Formula & Symmetry & Case & Theory & Remark & Result & measured \\
\hline
KLaO2 (potassium lanthanum oxide) & R-3m, rhombohedral & electrons in the conduction band & r²SCAN + SOC & - & Seebeck coefficient at 900 K (doping 1e+18 per cm³) -719 μV/K; Seebeck coefficient at 900 K (doping 1e+19 per cm³) -521 μV/K; Seebeck coefficient at 900 K (doping 1e+20 per cm³) -325 μV/K; Seebeck coefficient at 900 K (doping 1e+21 per cm³) -146 μV/K & - \\
YH3 (yttrium hydride) & P-3c1, trigonal & - & r²SCAN & - & calculated least direct gap 0.07 eV & band gap = 2.6 eV (hexagonal) \\
hexagonal CePO4 & - & - & r²SCAN+U & - & highest phonon frequency 1143 cm-1; highest longitudinal phonon frequency at gamma 1136 cm-1; mean phonon frequency 456 cm-1; Debye temperature of the mean phonon frequency 874 K; widest phonon gap 320 cm-1; zero point energy 84.7 meV/atom & - \\
AgBi2RhO6 & R3 & electrons & HSE06 + SOC & - & Seebeck coefficient at 900 K (doping 1e+18 per cm³) -303 μV/K; Seebeck coefficient at 900 K (doping 1e+19 per cm³) -469 μV/K; Seebeck coefficient at 900 K (doping 1e+20 per cm³) -321 μV/K; Seebeck coefficient at 900 K (doping 1e+21 per cm³) -138 μV/K & - \\
In2ZrBr6 & P4/mnc & - & r²SCAN+rVV10 and r²SCAN & - & strongest infrared line 226 cm-1; strongest infrared line's intensity 643 km/mol; total infrared intensity 1497 km/mol; highest polar longitudinal frequency 255 cm-1 & - \\
Fe3B7O14 & Cc & - & r²SCAN+U and HSE06 & signs depend on the cell's orientation & piezoelectric strain coefficient (d31) -0.1 pC/N; piezoelectric strain coefficient (d32) -0.2 pC/N; piezoelectric strain coefficient (d33) -1.4 pC/N; piezoelectric strain coefficient (d35) 0.2 pC/N & - \\
Mg5CdO6 (magnesium cadmium oxide) & C2/m, monoclinic & electrons in the conduction band & r²SCAN + SOC & - & highest power factor over relaxation time (300 K) 2.4 ×10¹⁰ W/(m K² s); highest power factor over relaxation time (600 K) 6.7 ×10¹⁰ W/(m K² s); highest power factor over relaxation time (900 K) 12 ×10¹⁰ W/(m K² s) & - \\
Ca2Sn3O8 & P63mc & - & r²SCAN & - & refractive indices for light polarised (across c) 1.916; refractive indices for light polarised (along c) 1.737 & - \\